Q: What does RPA+rSE@PBEsol//r2SCAN+rVV10 give for RuCp2 adsorbed on bare monoclinic HfO2(001) (0.95 intact molecules per nm²) (remark: not checked against measurements; the surface is metastable, as it has a lower form; a bond of the surface opens)?
A: The electronic adsorption energy ΔE_ads, exothermic negative is -1.25 eV.